Computed values

[HSE06] BaSrLa2Co4O10 (I4/mmm) (remark: doubtful: it includes the strain energy of another functional's geometry): excess enthalpy over a mechanical mixture of P4/mmm BaLaCo₂O₅ and P4/mmm SrLaCo₂O₅ = -11.89 meV per atom